Simulation summary

HfScIr2 (P4_2/mmc, tetragonal) was studied in r²SCAN+SOC, where its calculated VBM–CBM gap equals 0.00 eV. WTi2Si3 (Amm2) was studied in PET-OMat-S (machine-learned potential), where its formation enthalpy equals -0.36 eV per atom.